[DFT (r2SCAN)] V4As3 on AlSb(001): energy per unit interface area = 1.03 J/m²
[DFT (r2SCAN)] ScZn12/AlP(110): energy per unit interface area = 0.87 J/m²